Simulation summary

Task: estimate the vdW-DF2 result for hexagonal HfTi₆SiC₄ (P6̄m2) (at the lattice parameters of Ti₆AlSiC₄).
Answer: density of states within about 0.4 eV of the Fermi level 0.490 states/eV per atom